DFT results

Formula & Space group & Functional & Result \\
\hline
Ra2YbAg5S6 & C2/m & HSE & calculated least direct gap 0.86 eV \\
TlCoF4 & C2/c & HSE & calculated least direct gap 2.76 eV; calculated band gap with spin-orbit coupling 2.73 eV \\
CaAg2F8 & P4/mcc & HSE & calculated least direct gap 3.52 eV; calculated band gap with spin-orbit coupling 3.41 eV \\
Cs2MnGeBr6 & Fm-3m & HSE & calculated least direct gap 2.86 eV \\